Calculated properties

At the PET-OMat-S+D3(BJ) (machine-learned potential) level, monoclinic LiNaK4P2 [C2/m, No. 12] (remark: doubtful: the cell and its end members may not have kept one structure) shows an energy of mixing from K2NaP and K2LiP in the P63/mmc structure of 6.315 meV/atom.